At the DFT-PBEsol level, AlBeCo2 (space group Fm-3m) shows a net magnetic moment of 0.0 μB/atom.
At the DFT (r2SCAN) level, Pb2GeSe4O12 (space group P21/c) shows a net magnetic moment of 0.0 μB/atom.
At the DFT (r2SCAN) level, Pt5Ni3P3 (space group I41md) shows a net magnetic moment of 0.0 μB/atom.
According to r²SCAN+rVV10, natroxalate (sodium ethanedioate) has a net magnetic moment of 0.0 μB/atom.